Within r²SCAN+U, orthorhombic RbPbMoF$_6$ in Imma is found to have an electron density of states mass of 0.55 m_e, an effective density of conduction states at 300 K of 1e+19 per cm³, a distance to the next conduction band of its spin of 0.91 eV, a distance to the conduction bottom of the other spin of 0.15 eV, a hole mass of 26 m_e and a hole density of states mass of 8.3 m_e.

tetragonal Rb$_3$KPo$_2$ in P-4m2 was studied in r²SCAN+rVV10, where its electron density of states mass equals 0.27 m_e, its effective density of conduction states at 300 K equals 3.5e+18 per cm³, its distance to the next conduction band equals 1.04 eV, its hole mass equals 14 m_e, its hole density of states mass equals 9.6 m_e and its effective density of valence states at 300 K equals 7.5e+20 per cm³.